Computed values

* monoclinic ordered CoSi0.75Ge0.25 in Cm: PET-OMat-S (machine-learned potential) S-wave velocity of the polycrystalline material 3.795 km/s, Debye temperature derived from elastic moduli 544.2 K
* monoclinic ordered In0.625Al0.375P in Cm, neutral Cu in an interstitial position (Cu_i), 32-atom simulation cell: HSE06 calculated widest DOS gap near the Fermi level E_F 1.043 eV, calculated HOMO-LUMO energy gap ΔE_HL 0.000 eV
* TiNbMo2N4 in P-6m2, (11-20) surface, 4.3 Å film: vdW-DF-cx near-Fermi-level density of states (DOS, window half-width ≈ 0.2 eV) 0.735 states/eV per atom
* monoclinic KGaSe2 in C2/c, substitutional As on the Se site (As_Se), on 1 of 16 sublattice sites: GW (G0W0 from r²SCAN) (remark: doubtful) calculated widest DOS gap near the Fermi level E_F 1.825 eV
* monoclinic ZrPtSe4 in C2/m, neutral Pt self-interstitial (Pt_i), supercell size: 36 atoms, reference: pure elements: LDA (remark: doubtful: it includes the strain energy of another functional's geometry) defect formation energy 0.54 eV
* tetragonal CaAu4Cd2(100) surface in I4/mmm, film 10.6 angstroms in thickness: PBEsol work function 4.64 eV
* trigonal Y4ZrSi3 in P-31m, substitutional vanadium on the Zr site, on 1 of 4 sublattice sites: r2SCAN substitution energy E_sub 1.31 eV
* orthorhombic Ti3RePd10Cu2 in Pmmm: PBEsol atomic volume 14.2 Å³ per atom
* Nb2CSi in P63/mmc, (11-20) surface, 6.4 Å film: r2SCAN near-Fermi-level density of states (DOS, window half-width ≈ 0.2 eV) 0.475 states/eV per atom
* La6Co2N in C2/m, (110) surface, 11.2 Å film: PBEsol work function 2.55 eV
* monoclinic Ag4Ni5 in C2/m: PET-OMat-S (machine-learned potential) formation energy per atom 0.14 eV per atom
* tetragonal Tl2PtCl5Br(100) surface in I4mm, film 10.4 angstroms in thickness: LDA VBM depth below vacuum 6.98 eV